DFT results

Q: What does ωB97M-V//r2SCAN+rVV10 give for the reaction Sc* + 3 F* + 3 SiBr4(g) → Sc vacancy + ScBr3(g) + 3 SiFBr3(g) at a top Sc atom (originally bonded to 5 F) on 5-fold site on the ScF₃(100) surface (cell area 1.62 nm²) (remark: r2SCAN+rVV10 missed its lab check on which materials etch; the vacancy's form may be peculiar to r2SCAN+rVV10)?
A: The overall reaction energy per atom removed is 4.20 eV.

Task: estimate the r2SCAN+rVV10 result for the reaction Al* + 3 F* + 2 Zn(C2H5)2(g) → Al vacancy + AlF(C2H5)2(g) + 2 ZnF(C2H5)(g) at a top Al atom (originally bonded to 5 F) on fivefold-coordinated site on the α-AlF₃ (01-12) surface (cell area 1.92 nm²) (remark: this method missed its lab check on which materials etch).
Answer: overall reaction energy per atom removed 7.07 eV

Q: What does RPBE//r2SCAN+rVV10 give for the reaction Ru* + 2 HCl(g) + CO(g) → RuCl2(CO)(g) + H2(g) at the added Ru atom (originally bonded to 3 Ru) on Ru(0001) with an adatom (cell area 1.57 nm²) (remark: not checked against measurements; another spin state is close in energy; its electronic state is in doubt)?
A: The overall reaction energy per atom removed is -0.65 eV.

Q: What does r2SCAN+rVV10 give for the etch reaction ZrO2(s) + 4 Hacac(g) → Zr(acac)4(g) + 2 H2O(g) of bulk solid ZrO₂ (space group P21/c)?
A: The overall reaction energy per atom removed is -0.08 eV.